Computed values

PaVO5 (Pnma) was studied in r²SCAN, where its net magnetization equals 0.00 μ_B/atom.